First-principles data

1. zinc blende GaSb: rev-vdW-DF2 bulk modulus B 43 GPa; vs experimental value: bulk modulus = 57.92 GPa